DFT results

Calculations on a 2D slab of TaNb3C2S4 with DFT-r2SCAN yield a mean nearest-neighbour distance of 2.334 Å, a thickness between the outermost atoms of 5.603 Å, a cell length a of 3.288 Å, a unit cell dimension b of 5.697 Å, a mean bond length at the Nb site for 6-fold coordination of 2.369 Å and a mean bond length at the Ta site for 6-fold coordination of 2.354 Å.